1. HgCPN (P2<sub>1</sub>/m): DFT-LDA (remark: doubtful: it includes the strain energy of another functional's geometry) mixing enthalpy with respect to P21/c HgCN<sub>2</sub> and P21/c HgCP<sub>2</sub> -162.3 meV atom⁻¹